Computed values

Within r²SCAN, BaLa2Nb2O9 (space group I4/mmm) (uniaxially strained by +0.5% along [100]) is found to have a mean electron mass of 0.46 m_e.